Calculations on hydrogen in an interstitial position (H_{i}) in PtSnTe in Pca2_1 with r2SCAN with HSE06 band edges yield a transition level ε(0/+) measured from the VBM of 0.16 eV and a transition level ε(0/+) measured down from the CBM of 0.01 eV.
Calculations on a neutral strontium vacancy (VSr) in SrAg5 in P6/mmm (Sr-rich growth conditions) with r²SCAN yield a defect formation energy without geometry optimisation of 2.67 eV and a change in total magnetization of 0.0 μB.
Calculations on aluminum replacing titanium (AlTi) in LiTiF5 in C2/c with r2SCAN with HSE06 band edges (remark: further charges may be stable) yield a no. of unpaired e⁻ (charge 0) of 1 and a no. of unpaired e⁻ (charge -1) of 0.00.
With r²SCAN, we obtain for the La3InO3 (010) surface in C2/m (La3InO3 termination above La3InO3) an azimuthally averaged tensile surface stress of -0.1 N/m.
Calculations on a random alloy of LaTe0.5Bi0.5 in Fm-3m with r2SCAN+rVV10 yield an average volume per atom of 35.0 Å^3/atom.
With HSE, we obtain for the ZnBeS2 (010) surface in Pna2_1 (S termination above ZnBe, from the bulk band edges) an ionisation energy of 6.85 eV.
With HSE, we obtain for the VFe4AlSi2 (0001) surface in R-3m (half a plane of Fe termination above Si, from the bulk band edges) an electron affinity χ of 2.97 eV.
Calculations on the Sr7Ru4O19 (100) surface in C2/m (2 O termination above SrO) with r²SCAN yield a surface energy of 0.60 J/m2.
With r²SCAN, we obtain for H migration by the interstitial mechanism in GaAs (zinc-blende, charge -1) a 3D migration barrier of 0.97 eV.
With r2SCAN+rVV10, we obtain for the MgCdTeSe (10-14) surface in R3m (Cd termination above Te, from the bulk band edges) an ionisation energy of 5.07 eV.
Calculations on the ZrMn4Al8 (101) surface in I4/mmm (ZrMn2Al2 termination above Al) with r²SCAN yield a workfunction of 4.20 eV.
Calculations on the RbCON4H (011) surface in P-1 (N termination above N and N, from the bulk band edges) with HSE yield an electron affinity χ of 1.51 eV.
Calculations on nitrogen replacing tellurium (NTe) in Be4Te3Se in P-4m2 (2f position, fractional coordinates 0.5, 0.5, 0.26) with r2SCAN with HSE06 band edges yield a transition level ε(-/0) measured from the VBM of 0.10 eV and a transition level ε(-/0) measured down from the CBM of 2.53 eV.
With r²SCAN, we obtain for the Ag2NiRhF8 (001) surface in P2/m (half a plane of Ag termination above 2 F) a change in distance of the outermost Ag atoms from the slab midplane on relaxation of -0.64 Å.
Calculations on antisite magnesium on the tantalum sublattice (MgTa) in trirutile-type MgTa2O6 (growth conditions giving the lowest defect formation energy) with r2SCAN with HSE06 band edges (remark: further charges may be stable) yield a formation energy in the -2 charge state with the Fermi level at the valence band maximum of 6.22 eV and a formation energy in the -3 charge state with the Fermi level at the valence band maximum of 7.17 eV.
Calculations on a random alloy of In0.492Al0.508P in F-43m with r2SCAN+rVV10 yield an average volume per atom of 22.7 Å^3/atom.